Task: estimate the r2SCAN+rVV10 shifted to the HSE06 gap result for trigonal CeNaKCl6 (No. 163).
Answer: RI at 589 nm (polarization ⊥ c) 1.78 and refractive index nc at 589 nm 1.76

Task: estimate the r2SCAN shifted to the HSE06 gap result for PdRhGeO6 (P42nm).
Answer: theoretical absorption onset relative to the band gap 0.06 eV, threshold energy for direct absorption of 10 per micrometer 1.60 eV, linear absorption coefficient (direct transitions, 589 nm) 15 per μm and photovoltaic efficiency limit of a 0.5 μm film from direct optical transitions 29.7 %

Task: estimate the r2SCAN meta-GGA result for cubic AmP (No. 225).
Answer: formation energy from the elements -1.34 eV per atom

Q: What does HSE06 hybrid DFT give for monoclinic Bi2SbS4Br (No. 12)?
A: The theoretical band-gap energy is 0.61 eV.

Task: estimate the r2SCAN+rVV10 result for orthorhombic BaLiRb2Br5 (No. 36).
Answer: 4p-projected electron count per Rb site in the occupied bands 6.0, occupied Rb 4p band center relative to the valence band maximum -8.85 eV, 5p-projected electron count per Ba site in the occupied bands 6.0, occupied Ba 5p band center relative to the valence band maximum -11.19 eV, 4p-projected electron count per Br site in the occupied bands 5.8 and occupied Br 4p band center relative to the valence band maximum -0.90 eV

Q: What does r2SCAN+rVV10 give for orthorhombic C8H7ClO (No. 19)?
A: The 2p-projected electron count per C site in the occupied bands is 2.8, the occupied C 2p band center relative to the valence band maximum is -4.59 eV, the 1s-projected electron count per H site in the occupied bands is 0.7, the occupied H 1s band center relative to the valence band maximum is -5.16 eV, the 2p-projected electron count per O site in the occupied bands is 4.6 and the occupied O 2p band center relative to the valence band maximum is -2.98 eV.

Task: estimate the r2SCAN meta-GGA result for monoclinic Cr4Hf2Ge3C3 (No. 15).
Answer: absolute value of the spin moment μS at the Cr site (SOC included) 1.68 μ_B

Q: What does r2SCAN+rVV10 give for monoclinic PuCl4 (No. 13)?
A: The formation energy from the elements is -2.07 eV per atom.